r²SCAN+D3(BJ) predicts that orthorhombic Cu2RbCsS4 (Amm2) (1 + 1 superlattice) (remark: doubtful: it includes the strain energy of another functional's geometry) has a heat of formation of -0.71 eV/atom.
r2SCAN gives trigonal VNbTa2C2 (P3m1) (1 + 1 superlattice) a calculated band gap Eg of 0.00 eV.
PBE predicts that tetragonal Pd2SrAsSb (I4mm) has a heat of formation of -0.75 eV/atom.
PBEsol predicts that PdRuCo8 (P2/c) (2 + 2 superlattice) has a density of states within about 0.4 eV of the Fermi energy of 1.333 states/eV per atom, a spin polarization near the Fermi level of -30.91 % and a maximum atom-resolved spin moment of 1.684 Bohr magnetons.
WC gives monoclinic Cd4S2TeSe (Pm) (2 + 2 superlattice) a calculated band gap Eg of 0.15 eV.
PBE+D3(BJ) predicts that a two-dimensional structure of indium monoselenide has a valence band maximum below the vacuum level of 6.00 eV.
LAK predicts that tetragonal SnZrSrBaO6 (P4mm) (1 + 1 superlattice) (remark: doubtful: it includes the strain energy of another functional's geometry) has a heat of formation of -3.09 eV/atom.
PET-OMat-S (machine-learned potential) gives SrCaCo2O4 (P4/mmm) (1 + 1 superlattice) a B0 of 100 GPa.
PW91 predicts that otavite (cadmium carbonate) (R-3c) has an electron effective mass of 0.59 m_0.
PBE predicts that orthorhombic Ni2CrMnAs2 (Pmm2) (1 + 1 superlattice) (remark: doubtful: it includes the strain energy of another functional's geometry) has a heat of formation of -0.08 eV/atom.
WC gives orthorhombic Pd2SiGe (Pmc21) (1 + 1 superlattice) a density of states within about 0.4 eV of the Fermi energy of 0.279 states/eV per atom.
HSE06 predicts that a sheet of CrPCl (two layers, turned 180°, P over P) has a maximum atom-resolved spin moment of 2.886 Bohr magnetons.